Computed values

GeSi$_{6}$Sn (C2) (C2-ordered) was studied in hybrid DFT (HSE06), where its theoretical VBM–CBM gap equals 1.1 eV.